DFT results

Cs<sub>2</sub>Rb<sub>3</sub>TlF<sub>6</sub> (C2/m, No. 12) by r2SCAN => cell volume per atom 23.8 Å³/atom